Simulation summary

Formula, Case, Theory, Remark, Shift in the slab cell's dipole moment caused by adsorption (positive end towards vacuum counted as positive) [e Å], ΔE_ZPE of adsorption [eV], Harmonic adsorption entropy at 250 °C and 1 bar [J/(mol K)]
a-Si3N4 with 4.3 NH2/nm² and 4.3 NH/nm², "pivalic acid adsorbed, 1.16 nm² surface unit cell", r2SCAN+rVV10, one patch of a glass that a learned potential made; the slab has a lower form, -0.13, 0.02, -186